Formula  Symmetry  Method  Remark  Energy of formation [eV/atom]  experiment
Ti4RuRh  P4/mmm  HSE06  doubtful: it includes the strain energy of another functional's geometry  -0.71  -
Na5InF8  C2/m  PBEsol  doubtful: it relaxed to a cell whose proportions differ from the given one's by over 8%  -2.66  -
corundum-type vanadium trioxide  -  PBEsol  doubtful  -2.40  formation enthalpy -290 kcal/mol (298 K)
SrScIr2Ga2  P-3m1  vdW-DF2  -  -0.76  -
Y8AsPS4  Amm2  PBEsol  -  -1.67  -
AgZn5  F-43m  r2SCAN  -  0.04  -
BaSrPt  P4/nmm  SOGGA  -  -0.44  -
SrVAlS4  P4/nbm  PBEsol  -  -1.26  -
ordered Sn1.5Ge1.5C  R3m  PBEsol  -  0.38  -
CsYCdSe3  Cmcm  PET-OMat-S (machine-learned potential)  -  -1.38  -
CdZnSnO4  P2/m  LDA  doubtful: it includes the strain energy of another functional's geometry  -1.67  -
LiTaOsSn  F-43m  PET-OMAD-S (machine-learned potential)  -  -0.25  -
Mn4CoAl5  P4/mmm  SCAN  doubtful: it includes the strain energy of another functional's geometry  -0.42  -
ordered Rb0.25Li0.75TaO3  Im-3  r2SCAN  -  -2.90  -
AuCu2Al  P4/mmm  HSE06  doubtful: it includes the strain energy of another functional's geometry  -0.25  -
HfSiC2  P-4m2  vdW-DF2  -  -0.12  -